## 4H-carborundum, interstitial Na (Na_i), 4H polytype, +1 charge state, defect concentration 1×10²⁰ cm⁻³, free-carrier scattering neglected, directionally averaged
r2SCAN + T-matrix and Boltzmann transport results
remark: this method missed its lab check on dopants that give free carriers; the defect's scattering is probably a little low
drop in κ_lat at T = 300 K: 32 %
added lattice thermal resistivity Δ(1/κL) at 300 K: 1.1 m K/kW

## wurtzite aluminium nitride in P63mc, No. 186, substitutional B impurity at the N site (B_N), direction-averaged, q = -2, n_def = 1e20 cm⁻³, carrier-phonon scattering not included
HSE06 (partly with r2SCAN force constants) + T-matrix and Boltzmann transport results
remark: the same calculation in r2SCAN missed its lab check on dopants that give free carriers; the defect's scattering is probably a little low; the change in the bonds probably reaches beyond the atoms calculated
drop in κ_lat at T = 300 K: 44 %
added lattice thermal resistivity Δ(1/κL) at 300 K: 2.3 m K/kW

## zinc-blende Ge0.5Si0.5 in F-43m, No. 216, substitutional Ru impurity at the Si site (Ru_Si), ordered model, charge q = 0, n_def = 1×10²⁰ cm⁻³
r2SCAN + T-matrix and Boltzmann transport results
remark: this method missed its lab check; the real, disordered material conducts heat much less well
drop in κ_lat at T = 300 K: 57 %
added lattice thermal resistivity Δ(1/κL) at 300 K: 10 m K/kW

## zinc-blende ZnSe in F-43m, No. 216, substitutional Be impurity at the Zn site (Be_Zn), uncharged defects, concentration 1×10^20 cm^-3
HSE06 (partly with r2SCAN force constants) + T-matrix and Boltzmann transport results
remark: the same calculation in r2SCAN missed its lab check; a lower structure may have been missed; this charge state may not be the stable one
drop in κ_lat at T = 300 K: 15 %
added lattice thermal resistivity Δ(1/κL) at 300 K: 10 m K/kW